| compound | system | theory | remark | result |
|---|---|---|---|---|
| the gas-phase ligand exchange MoBr4 + Al(CH3)3 → Mo(CH3)Br3 + Al(CH3)2Br | - | PW6B95-D3(BJ)//ωB97X-D3(BJ) (ωB97X-V for some structures) | not checked against measurements; one step's saddle wasn't found in DFT | enthalpy change from the isolated reactants to the transition state of step 2 of 2 on the S = 1 surface at 298 K -80.3 kJ/mol |
| gas-phase ligand exchange Ti(N(CH3)2)2Cl2 + SiH2Cl2 → Ti(N(CH3)2)Cl3 + SiH2ClN(CH3)2 | - | PBE0-D3(BJ)//ωB97X-D3(BJ) | not checked against measurements; a lower saddle may exist | ΔHTS (298 K, singlet, step 2 of 2, vs. separated reactants) 11.3 kJ/mol |
| bimolecular gas-phase exchange Nb(CH3)3Cl2 + BH3 → NbH(CH3)2Cl2 + BH2CH3 | - | ωB97M-V//ωB97X-D3(BJ) | not checked against measurements; part of the path wasn't followed, so the barrier may be higher | enthalpy of the singlet transition state relative to the separated reactants at 298 K 18.0 kJ/mol |
| the gas-phase oxygen transfer Cu(hfac) + N2O → CuO(hfac) + N2 | hfac: hexafluoroacetylacetonate | PBE0-D3(BJ)//ωB97X-D3(BJ) | the same calculation in ωB97M-V missed its lab check on activation energies; DFT didn't confirm the whole path; a far lower saddle may exist | enthalpy change from the isolated reactants to the transition state of step 2 of 2 on the S = 1 surface at 298 K 106.3 kJ/mol |
| gas-phase ligand exchange Rh(C2H4)2(acac) + AlCl3 → Rh(C2H4)2Cl + Al(acac)Cl2 | acac: acetylacetonate | r²SCAN-D4//ωB97X-D3(BJ) | not checked against measurements | ΔHTS (298 K, singlet, step 2 of 2, vs. separated reactants) -135.3 kJ/mol |
| the gas-phase ligand exchange Co(acac)2 + SiCl4 → Co(acac)Cl + SiCl3OC(CH3)(CHC(CH3)(O)) | acac: acetylacetonate | r²SCAN-D4//ωB97X-D3(BJ) | not checked against measurements | transition-state enthalpy at 298 K relative to the separated reactants, quartet path, step 1 of 2 32.6 kJ/mol |
| the gas-phase ligand exchange ReF6 + AlH3 → ReHF5 + AlH2F | - | r²SCAN-D4//ωB97X-D3(BJ) | not checked against measurements; strong spin-orbit coupling is left out | transition-state enthalpy at 298 K relative to the separated reactants, doublet path, step 1 of 2 -19.3 kJ/mol |
| bimolecular gas-phase exchange CrO2Cl2 + AlH(CH3)2 → CrH(O)2Cl + Al(CH3)2Cl | - | PW6B95-D3(BJ)//ωB97X-D3(BJ) | not checked against measurements; one step's saddle wasn't found in DFT | ΔHTS (298 K, singlet, step 1 of 2, vs. separated reactants) -21.4 kJ/mol |
| gas-phase proton-transfer reaction PtF6 + CH3OH → Pt(CH3O)F5 + HF | - | PW6B95-D3(BJ)//ωB97X-D3(BJ) | the same calculation in ωB97M-V missed its lab check on activation energies; strong spin-orbit coupling is left out | enthalpy change from the isolated reactants to the transition state of step 2 of 2 on the S = 1 surface at 298 K -44.8 kJ/mol |
| gas-phase ligand exchange Ni(EtCp)2 + AlCl3 → Ni(EtCp)Cl + Al(EtCp)Cl2 | - | PW6B95-D3(BJ)//ωB97X-D3(BJ) | not checked against measurements | enthalpy change from the isolated reactants to the transition state of step 1 of 2 on the S = 1 surface at 298 K -46.0 kJ/mol |